bare, unpassivated (110) GaAs, surface As atom (bonded to 3 Ga, and to Ti of the adsorbate; 0.4 Å below the adsorbate-free surface's top heavy atom) beside intact adsorbed TiCl4, coverage 0.74 × 10¹⁴ cm⁻²; r²SCAN+rVV10; shortest As–Ga bond 2.46 Å; largest bond length d(As–Ga) 2.53 Å; interatomic distance of the As-Ti bond (substrate to adsorbate) 2.40 Å